Compound; Space group; Theory; Average distance d_avg from Zr to the 4 nearest atoms [Å]
Zr2S3Te; C2; DFT-r2SCAN; 2.500